TiAu3 (#221) was studied in HSE06, where its density of states N(E) averaged over approximately E_F ± 0.2 eV equals 0.500 states/eV per atom, its spin polarization near the Fermi level equals 26.15 % and its highest spin moment of any atom equals 1.651 μB. Within OFR2, ordered HfSi0.5Ge1.5 (#5) is found to have a calculated E_g of 0.00 eV. Within HSE06, ScVO3 (Pnma) is found to have a highest spin moment of any atom of 1.615 μB. Within TPSS, CoPt4Ni3Si4 (#6) (remark: doubtful: it includes the strain energy of another functional's geometry) is found to have an E_f of -0.60 eV/atom. Within r2SCAN+rVV10, CdMoF6 (#148) (ε_biax = -0.8% in the (0001) plane) is found to have a magnetization M of 0.25 μB/atom. PbAg2GeO4 (#23) was studied in SCAN, where its m_e* equals 0.72 mₑ. cubic triniobium tin (ε_biax = +3% in the (001) plane) was studied in r2SCAN (remark: doubtful), where its E_strained − E_unstrained equals 19.02 meV per atom. Ti4MoCu3 (P4/mmm) was studied in MACE-MPA-0 (machine-learned potential), where its second-order elastic constant C44 equals 55.01 GPa, its ν (Hill average) equals 0.342, its aggregate compressional wave velocity V_P equals 5.301 km/s, its polycrystalline shear wave velocity equals 2.598 km/s and its Debye temperature from elastic constants equals 352.9 K. Within HSE06, ordered Mg2AgAu2In0.5Ga0.5 (#10) is found to have an E_f of -0.40 eV/atom. TiP2O6F2 (#147) was studied in SevenNet-0+D3(BJ) (machine-learned potential), where its second-order elastic constant C44 equals 14.74 GPa and its ν (Hill average) equals 0.176. Within PET-OMat-S (machine-learned potential), Ti3Pb (#221) is found to have a volume of 18.7 A^3/atom. Within PBEsol, Sr2Ca2Sb2S (#139) (+2.25% shear deformation between [001] and [110]) is found to have a m_e* of 0.24 mₑ. Within DD-RSH-CAM, cubic silicon nitride (+3% biaxial (111) strain at constant perpendicular cell length) is found to have an onset of the high-absorption region (α ≥ 10/μm) of 7.237 eV, a R(589 nm) of 13.35 %, an index of refraction at 589 nm of 2.151, an extinction coefficient k at 589 nm of 0.000, an index of refraction at 193 nm of 2.545 and an extinction coefficient k at 193 nm of 0.035. Measurements on unstrained Si3N4 (amorphous) find a refractive index of 2.05. LaRuRhPt3 (#74) was studied in r2SCAN, where its bulk elastic modulus equals 195 GPa. Within LDA, Cs2Rb2KCuAs2 (#166) (remark: doubtful: it includes the strain energy of another functional's geometry) is found to have an E_f of -0.39 eV/atom. pyrochlore yttrium ruthenate (ε_biax = -2% in the (001) plane) was studied in r2SCAN, where its volume equals 11.7 A^3/atom. Within PBEsol, TiRhCoGa (I-4m2) is found to have an E_f of -0.69 eV/atom. Within N12, Mo6Co7 (#166) is found to have a density of states N(E) averaged over approximately E_F ± 0.4 eV of 1.236 states/eV per atom, a spin polarization near the Fermi level of -4.76 % and a highest spin moment of any atom of 0.851 μB. TiCu3Al2 (P63/mmc) was studied in HSE12+SOC, where its calculated E_g equals 0.00 eV. potassium tetrachloroaurate(III) (#15) was studied in SCAN+rVV10 (remark: doubtful), where its m_e* equals 5.12 mₑ. Within r2SCAN+rVV10, Cr2MoS2Se4 (P3m1) is found to have a volume of 19.2 A^3/atom. ordered AlSe0.5S0.5 (#164) was studied in LDA, where its volume equals 22.4 A^3/atom. V8Ga4BC3 (#160) (ε_biax = -1.6% in the (0001) plane) was studied in PET-MAD-S 1.6 (machine-learned potential), where its volume equals 11.7 A^3/atom. Y3Al3In2N8 (#10) was studied in HSE06, where its volume equals 12.1 A^3/atom.